Within HSE, an interstitial C atom close to the interface between SiO2 and 4H-SiC(1-100) (defect bonded to 1 O and 1 Si at q = +2 and to 1 O and 2 Si at q = -2, located in amorphous SiO2 5.1 Å from interface 2) (remark: one site in one model; the defect moves or rebonds away from this site) is found to have a total spin moment in charge state +2 of 0.00 Bohr magnetons, a nearest-neighbour distance of the C atom (C–O), q = +2 of 1.108 Å and an IAO atomic charge of C for the defect in charge state +2 of 0.36 e.
MgZnO2:W (space group Pmc2₁) with W substituting 12.5% of Mg, [W_Mg] = 2.6×10²¹ cm⁻³ (ordered-alloy model without spin-orbit coupling, periodic arrangement of neutral dopant atoms, undoped bulk r2SCAN cell dimensions) was studied in TASK on r2SCAN geometries (remark: not checked against measurements; the host is distorted throughout the cell; one dopant per cell can't show mixed charge states), where its number of delocalized host-band carriers per dopant atom equals 0.00.
Within r2SCAN ΔSCF on r2SCAN+rVV10 geometries, a C atom (bonded to H and 2 C; C-C 1.37 to 1.44 Å) of intact adsorbed MgCp2 on dried amorphous SiO2 surface with strained, exposed Si and a free OH density of 1.4 nm⁻² (θ = 0.69 nm⁻²) (remark: its lab check passed, but had no case like this; one small patch, and a learned potential made the glass; the surface is metastable, as it has a lower form; partly dissociated, with a bond stretched by over 18%; at best metastable, as a reacted form is lower) is found to have a C 1s binding energy (referenced to the vacuum level of the adsorbate-free surface, calibrated to one measured line) of 291.28 eV.
Within r2SCAN molecular dynamics, one impact of a neutral 5 eV H atom on rearranged amorphous Si3N4 with F and NH (vertical incidence, aimed 0.1 Å from the highest Si, line passing 0.69 Å from an F at z = +0.6 Å and 0.10 Å from an Si at z = −0.8 Å (z up from the top), slab 0 K, depth below the host's top atom, negative above) (remark: one trajectory, not a mean; a learned potential made the glass) is found to have a distance between the projectile and the closest atom at time 54.1 fs of 2.94 Å.
Within r²SCAN, a Ga atom (bonded to 4 O; 3.64 Å from the defect) at an O vacancy holding one H (charge +1; as H on metal; the missing O was bonded to 1 In and 2 Ga; nearest metals Ga at 1.9 Å, Ga at 2.1 Å, In at 2.2 Å, Ga at 3.6 Å and Ga at 3.6 Å) in amorphous In-Ga-O with In:Ga = 1:5 (remark: not checked against measurements; a learned potential made the glass; without the cell's charged background, about 0.2 eV higher per unit of positive charge; with the core hole its sign may differ) is found to have a Ga 1s binding energy shift without final-state effects, relative to the Ga average in the defect-free film of -0.17 eV and a defect-induced initial-state shift in the Ga 1s binding energy of the same atom of 0.08 eV.
Within HSE, zinc on the silicon site near the interface of a-SiO2 on a-InGaZnO4 (interface 2, depth 5.7 Å into a-SiO2, 4 oxygen neighbors) (remark: one site in one model; includes a wider rearrangement of the stack; involves a charge at which the stack's own anions bond to each other; this method missed its lab check) is found to have an E_t − E_v (0/-2), a-InGaZnO4 of 2.03 eV, a depth of the (0/-2) defect level below the conduction band edge of amorphous InGaZnO4 of 0.60 eV, an E_t − E_v (0/-2), a-SiO2 of 2.81 eV and a depth of the (0/-2) defect level below the conduction band edge of amorphous SiO2 of 4.66 eV.
orthorhombic CaCuSn [#44] (r2SCAN-relaxed structure, a < c < b) was studied in LAK + Boltzmann transport with a constant mean free path (remark: the same calculation in r2SCAN missed its lab check; so anisotropic that a polycrystal's value can lie far from the mean), where its apparent carrier concentration from the magnitude of the mean Hall coefficient at 295 K equals 1.34 ×10²² cm⁻³ and its Hall mobility per nm of mean free path at 295 K equals 1.74 cm²/(V s).
Within rev-vdW-DF2, the reaction Sc(acac)3(g) + 1/2 Si2H6(g) → ScSi(s) + 9/4 CH3C(O)CHCCH2(g) + 15/4 CO(g) + 21/4 H2(g) (acac: acetylacetonate) (remark: this method missed its lab check, putting depositions too far uphill) is found to have a reaction energy from total electronic energies of 14.62 eV, a free energy change of the reaction at 200 °C, 1 bar of each gas of 6.42 eV, a free energy change of the reaction at 300 °C, 1 bar of each gas of 4.99 eV and a free energy change of the reaction at 400 °C, 1 bar of each gas of 3.55 eV.